According to PBEsol on HSE06 geometries, Ti incorporated on the Ga sublattice adjacent to Li incorporated on the Ga sublattice in beta-gallium oxide (charge +2, spin 3/2, on the Ga site with 4 O at a mean 1.84 Å and the Ga site with 6 O at a mean 2.00 Å, about Cs symmetry, nucleus: Ga with 6 O at 1.93 to 2.05 Å, 2.03 Å from the atom with the most spin, mean of 2 alike) (remark: the ground state is unsure; the isotropic part lacks core polarization) has a ⁶⁹Ga isotropic hyperfine coupling of -24.6 MHz and an axial hyperfine coupling constant b of ⁶⁹Ga (with A∥ = a + 2b) of -0.26 MHz.

According to rev-vdW-DF2, the band of the Hf-O stretch of O bonded to three Hf and Mo (mixed with the Mo-O stretch of O bonded to three Hf and Mo; one mode per cell) at the reacting site after the step MoCl5 → MoCl4* + Cl* on clean (-111) facet of m-HfO2 (cell covering 1.3 square nanometres) (remark: the product may have lower forms) has a mean internuclear distance r of the bonds taking part in the stretch of 2.130 Å.

At the HSE06 level, vanadium incorporated on the Y sublattice in cubic yttrium oxide (most favourable atomic arrangement for each defect charge) (remark: the supercell may bias an open shell's anisotropy; not checked against measurements) shows a biaxial strain coefficient of the formation energy, (001) plane, tensile strain positive, charge state q = 0 of 116 meV/%, a lowest slope of formation energy vs. tensile strain among defect orientations, uniaxial stress along [110], charge 0 of 34 meV/% and a strain derivative of the defect formation energy for uniaxial stress along [110] (tensile strain positive), charge state 0, maximum over defect orientations of 59 meV/%.

At the r2SCAN on HSE06 geometries level, Tc on Ge's site in rutile GeO2 (space group P42/mnm) (charge +1, spin 1, about C2h symmetry, nucleus: Ge with 6 O at 1.87 to 1.95 Å, 3.48 Å from the atom with the most spin, mean of 2 alike) (remark: the ground state is unsure; the isotropic part lacks core polarization) shows an isotropic ⁷³Ge hyperfine constant of -3.15 MHz and an anisotropic ⁷³Ge hyperfine coupling constant b (A∥ = a + 2b) of -0.21 MHz.

According to LAK on r2SCAN geometries, a Zn atom (neighbours O at 1.87, 1.95 and 2.14 Å; H at 1.57 Å; nearest metal Zn at 2.82 Å; 1.57 Å from the defect) at interstitial H (charge -1; as H on metal; nearest metals Zn at 1.6 Å, In at 1.9 Å, Zn at 2.1 Å, Zn at 2.6 Å and Zn at 3.2 Å) in amorphous oxide of In and Zn in the atomic ratio 1:2 (remark: such values missed their lab check; a learned potential made the glass; usually not the lowest form at this charge) has a ⁶⁷Zn NMR quadrupolar coupling parameter C_Q of 33.2 MHz and a quadrupolar asymmetry parameter ηQ of 0.79.

At the r2SCAN level, the recoil ejection of AlF from the surface of initially bare α-Al2O3(0001), then modified (O replaced by 2 F: 7.3 per nm²) (kick along the outward normal to the group AlF as a whole with ligands that it shared with its neighbours, which has 2 Al-O, 3 Al-F and 1 F-Al bonds to the surface and whose Al lies 1.30 Å below the highest atom, 1.37 nm² cell at 0 K) (remark: not checked against measurements) shows an energy cost of removing a neutral AlF group with both fragment and surface held rigid of 13.77 eV.

At the LAK on r2SCAN geometries level, an H atom (neighbours Ga at 1.61 Å (which has 3 O), In at 2.02 Å (4 O); nearest O at 2.40 and 2.51 Å) at an O vacancy with one H 4.1 Å away (charge 0; as H on metal; the missing O was bonded to 1 In, 1 Ga and 1 Zn; the metals nearest to the vacant site are In at 2.2 Å, Zn at 2.3 Å, In at 2.5 Å, Zn at 2.5 Å and Zn at 3.2 Å) in amorphous InGaZnO4 (cooled at 3 K/ps) (remark: a learned potential made the glass; the structure isn't a minimum in HSE06; it may ionize in a larger cell; this form is never the stable one in HSE06) shows a s contribution to the local spin moment in the PAW sphere of 0.003 electrons.

At the HSE06 level, interstitial Ta in Al8SbAs7 (space group F-43m) (an ordered alloy, with the pure elements as reservoirs) (remark: a lower state may be missing; a hybrid suits this metal reservoir poorly; not checked against measurements) shows a formation energy ΔEf with the Fermi level at the center of the bandgap of 3.21 eV, a favored charge state for the Fermi level at the gap center of 2 e, a ΔEf(q = +2) with the Fermi energy at the VBM of 1.55 eV, a ΔEf(q = +1) with the Fermi energy at the VBM of 2.44 eV and a ΔEf(q = 0) with the Fermi energy at the VBM of 3.80 eV.